Computed values

Within PBE+U, RbNaCrO3 (Cmcm) is found to have a net spin moment of 0.3 Bohr magnetons per atom.
Within DFT-PBE, MgZnO2 (R3m) (-4.5% biaxial strain in the (0001) plane) is found to have a strain energy of 40.79 meV/atom and an average of the two in-plane principal stresses (tension taken as positive) of -12.09 GPa.
magnesium cadmium mercury arsenide (Mg4CdHgAs4) (Pm) was studied in DFT-PBEsol, where its theoretical density equals 5.502 g/cm³, its avg. NN distance r_NN equals 2.699 angstrom, its unit-cell parameter a equals 6.817 angstrom, its b-axis lattice constant equals 4.274 angstrom, its length of lattice vector c equals 7.354 angstrom and its ∠(a, c) of the conventional cell equals 90.36 degrees.
indium gallium oxide (InGa3O6) (R3) (+2.4% [0001] uniaxial strain, lateral dimensions fixed) was studied in PET-OMAD-S (machine-learned potential), where its strain energy equals 5.214 meV/atom and its uniaxial stress (tension positive) equals 6.330 GPa.